| Crystal | Space group | System | Theory | Remark | Result | experiment |
|---|---|---|---|---|---|---|
| Mo3S2Se2Te2 | P3m1, #156 | - | rev-vdW-DF2 | - | mean atomic volume 21.7 A^3/atom | - |
| FeTlO3 | R-3 | +1.5% shear strain between [1-100] and [11-20] | DFT (PBEsol) | - | max. atomic spin moment ms 1.917 μB; E(ε) − E(0) 0.476 meV/atom; tangential stress 0.745 GPa | - |
| Nb2Co8NiTi | P3m1, #156 | - | DFT (r2SCAN) | doubtful: it includes the strain energy of another functional's geometry | formation energy from the elements -0.07 eV per atom | - |
| ordered Ta0.5Nb0.5As0.5P0.5 | Cm, #8 | - | DFT (r2SCAN) | - | cell length a 12.07 Å; b-axis length 3.387 Å; unit-cell parameter c 6.790 Å; crystal density 9.469 g/cm3; avg. NN distance rNN 2.561 Å; ∠(a, c) of the conventional cell 106.3 ° | - |
| Ba5In | P4/mmm | - | DFT (r2SCAN) | - | elastic modulus C33 12.26 GPa; elastic modulus C44 6.71 GPa; Voigt-Reuss-Hill Poisson ratio ν_VRH 0.284; polycrystalline P-wave velocity 2.118 km s⁻¹; transverse sound velocity vt of the polycrystalline aggregate 1.164 km s⁻¹; ΘD (elastic) 100.4 K | - |
| MgSr | Pm-3m | - | BLYP | - | formation energy from the elements -0.15 eV per atom | - |
| SnClI | Pnma, #62 | - | hybrid DFT (HSE06) | doubtful | harmonic average of the effective mass of holes over crystal directions 0.610 m_0 | - |
| CIN | R3m, #160 | - | SevenNet-0+D3(BJ) (machine-learned potential) | - | formation energy from the elements 0.34 eV per atom | formation enthalpy = 166.1 kJ/mol (298.15 K) |
| HgPbF6 | R-3, #148 | - | DFT (r2SCAN) | - | mean atomic volume 16.0 A^3/atom | - |
| CoPt6Ni5 | Immm | - | DFT (r2SCAN) | - | mean atomic volume 13.2 A^3/atom | - |
| PdPbF6 | R-3m, #166 | - | N12 | doubtful | harmonic average of the effective mass of holes over crystal directions 2.520 m_0 | - |
| YbMn2Sn2 | I4/mmm, #139 | - | DFT (PBEsol) | not the ground state; 4f moments left out | mean density of states in a window of roughly ±0.2 eV centred on EF 0.691 states/eV per atom; spin polarization near the Fermi level -40.53 %; max. atomic spin moment ms 2.548 μB | - |
| aluminum tetraoxycarbide | Cmc21, #36 | +2.25% shear strain between [010] and [100] | MGGAC | doubtful | harmonic average of the effective mass of holes over crystal directions 6.678 m_0 | - |
| Pt5Pd7 | Cm, #8 | - | SevenNet-0 (machine-learned potential) | - | mean atomic volume 15.5 A^3/atom | - |
| ZrPd2Cu | I4/mmm, #139 | - | SevenNet-l3i5 (machine-learned potential) | - | B0 154 GPa | - |
| W2VS3Se3 | Cm, #8 | +1.5% biaxial strain in the (100) plane | r2SCAN+D3(BJ) | - | mean atomic volume 19.4 A^3/atom | - |